Simulation summary

We ran r2SCAN with semicore states on an O atom (bonded to 2 In, 1 Ga and 1 Zn at 1.85 to 2.19 Å) in a-InGaZnO₄ cooled at a rate of 3 × 10¹² K/s (defect-free, melt-quenched sample 8) (remark: such values missed their lab check; a learned potential made the glass) and found that its oxygen-17 quadrupolar coupling C_Q is 2.24 MHz.